When the reaction [C2H3O2]* + HfCp(NMe2)3 → NMe2* + [C2H3O2]Hf(C5H5)(NMe2)2 (HfCp(NMe2)3 = (cyclopentadienyl)tris(dimethylamido)hafnium) at a full inhibitor layer of acetic acid (bound by AcOH + OH* → C2H3O2* + H2O; 3.4 per nm²) on OH-terminated amorphous SiO2 (4.1 OH nm⁻²) (supercell area 1.45 nm², p_gas = 10 Pa) is calculated with transition-state theory on rev-vdW-DF2//r2SCAN+rVV10 (remark: not checked against measurements; an unconfirmed saddle; one patch of a glass that a learned potential made; the separated products may be too high; the slab has a lower form; with estimated vibrations), the log10 of the net rate per site in s⁻¹, ignoring competing reactions (150 °C) is -11.6, the log10 of the net rate per site in s⁻¹, ignoring competing reactions (250 °C) is -10.3 and the log10 of the net rate per site in s⁻¹, ignoring competing reactions (350 °C) is -9.5.
When the reaction [CHO2]* + HfCl4 → Cl* + [CHO2]HfCl3 at a full inhibitor layer of HCOOH (bound by HCOOH + NH2* → CHO2* + NH3; 4.3 per nm²), less one molecule per cell, on a-Si3N4 surface bearing 4.3 NH2 groups and 4.3 NH groups per nm² (supercell area 1.16 nm², p_gas = 10 Pa) is calculated with transition-state theory on HSE06-D3(BJ)//r2SCAN+rVV10 (remark: not checked against measurements; an unconfirmed saddle; its edge-sharing tetrahedra may be unusually reactive; one patch of a glass that a learned potential made; the slab has a lower form; with estimated vibrations), the log10 of the net rate per site in s⁻¹, ignoring competing reactions (150 °C) is -3.3, the log10 of the net rate per site in s⁻¹, ignoring competing reactions (250 °C) is 0.6 and the log10 of the net rate per site in s⁻¹, ignoring competing reactions (350 °C) is 1.6.